Computed values

Compound	Symmetry	Method	Spectral position of the reflectivity minimum [nm]	Reflectivity at the bottom of the spectral dip [%]
Sr5Rh2Bi	I4/mcm	r²SCAN	660	39
tetragonal YZn₆Ga₂	P4/mmm	r²SCAN	500	59
ScMgRu	Cmcm	r²SCAN	420	48
cubic MgRhCuIn	F4̄3m	r²SCAN	480	34
CeRuSi	P4/nmm	r²SCAN	410	43
orthorhombic Ru₄GaAl₃	Pmmm	r²SCAN	550	22
hexagonal YZnSi	P6₃/mmc	r²SCAN	410	40
tetragonal La₃Rh₂Zn	P4/mmm	r²SCAN	650	47
rhombohedral Sc₄Ru₂PdGa	R3̄m	r²SCAN	450	41
tetragonal NdRuGe	P4/nmm	r²SCAN	420	39
rhombohedral Y₈Ge₃Te₅	R3̄m	r2SCAN+rVV10	430	30
CrNiRh2	Pmmm	r²SCAN	430	63